Simulation summary

1. CoFe$_2$AsTe$_5$ (P$\bar{1}$, #2): r2SCAN+rVV10 largest atomic moment 0.79 μB, magnetisation 0.06 T, size of the spin polarisation at Fermi level 99 %, lead of parallel spins over the best other order 5 meV per magnetic atom